Computed values

The (010) surface of Te in P2₁2₁2₁ (8.5 Å film) was studied in WC (remark: doubtful: it includes the strain energy of another functional's geometry), where its surface energy γ equals 0.2 J/m^2. Within PBEsol+SOC, Hf₃V in Fm3̄m is found to have a theoretical electronic band gap of 0.0 eV. A (110)-oriented film of Sr₃MgIn₂ (about 9 Å thick, with Al for the outermost In) was studied in HSE06 hybrid DFT, where its theoretical electronic band gap equals 0.0 eV. A neutral Sb vacancy (site 2 of 6) in InGaSb2 in Pm (24-atom cell, from the pure elements) was studied in N12, where its defect formation enthalpy ΔHf equals 2.0 eV. Sn₂O₃ in R3̄ was studied in sX-LDA, where its theoretical minimum direct energy gap equals 3.121 eV. Ti3Ta4SiC4 in P3m1 was studied in DFT (PBEsol), where its electronic DOS in a window of about ±0.4 eV centered on the Fermi energy equals 0.480 states/eV per atom. Within r2SCAN meta-GGA, the point defect W(Ta)⁰ in TaW₂Mo₃ in P4/mmm (24-atom cell) is found to have a mean outward NN displacement Δr around the defect of -0.017 angstrom and a maximum change in position of a host atom of 0.018 angstrom. SrAg₃Ga₂ in C2/m was studied in DFT (PBEsol), where its volume per atom equals 21 A^3/atom. Within HSE06 hybrid DFT, a neutral Mg vacancy (next to 1 Bi, 1 In and 10 Mg) in Mg14InBi in P-6m2 (48-atom cell, from the pure elements) (remark: doubtful: it includes the strain energy of another functional's geometry) is found to have a defect formation enthalpy ΔHf of 0.5 eV. Within DFT (PBEsol), the (101̄1) surface of RhPd in P3̄m1 (9.1 Å film) is found to have a surface energy γ of 2.3 J/m^2. Within r2SCAN meta-GGA, the point defect Ge(Mn)⁰ (site 1 of 3) in Mn₄Fe₂GeSi in P4̄m2 (32-atom cell, from the pure elements) (remark: doubtful: the cell may not be fully relaxed) is found to have a defect formation enthalpy ΔHf of 0.2 eV. Within SCAN+rVV10, the (101) surface of Rb₂TeCl₂Br₄ in I4/m (12.2 Å film) (remark: doubtful: it includes the strain energy of another functional's geometry) is found to have a surface energy γ of 0.1 J/m^2. Sc₂Se₃ in P2₁/m was studied in DFT (PBEsol), where its shear sound speed (polycrystalline) equals 2.340 km/s and its Debye temperature from elastic constants equals 269.4 K. Within r2SCAN meta-GGA, VFe₂Pd₂Pt₄ in Cm (remark: doubtful) is found to have a volume per atom of 14 A^3/atom. Within PET-OMat-S+D3(BJ) (machine-learned potential), the (010) surface of Cd₂ZnTe₃ in Cc (6.7 Å film) is found to have a surface energy γ of 0.4 J/m^2. Within PET-OMat-S (machine-learned potential), the point defect Ni(Co) in MnCoPtZn in F4̄3m (1 in 8) is found to have a substitution energy E_sub of -0.3 eV. The (100) surface of CaRhSi in P4/nmm (8.2 Å film) was studied in DFT-LDA, where its electronic DOS in a window of about ±0.2 eV centered on the Fermi energy equals 0.578 states/eV per atom. The (010) surface of Mn2TiS4 in C2/m (8.2 Å film) was studied in DFT (PBEsol), where its vacuum work function equals 5.0 eV. Within DFT (PBEsol), the point defect Pb(Ge) in Sc₃CoIn₃Ge₂ in P31m (1 in 6) is found to have a substitution energy E_sub of 1.3 eV. Within HSE06 hybrid DFT, the point defect V(Hf)⁰ (next to 8 Zn) in Hf₄IrZn₃ in Pmmm (32-atom cell) is found to have an electronic DOS in a window of about ±0.4 eV centered on the Fermi energy of 0.369 states/eV per atom. Within DFT (PBEsol), Pb₈Sn₂SeS₅Te₄ in Amm2 is found to have a volume per atom of 29 A^3/atom. In4GaAl3Sb8 in R3m was studied in mTASK, where its theoretical max. energy gap near EF equals 0.782 eV and its theoretical E_LUMO − E_HOMO equals 0.782 eV. Within r2SCAN meta-GGA, CaAg₂ZnF₈ in C2/m is found to have a heat of formation of -2.3 eV per atom. NaLi₂Lu₃Rh₃Sb₃ in Imm2 was studied in r2SCAN meta-GGA, where its mean Na–neighbor distance (8 nearest neighbors) equals 2.888 angstrom.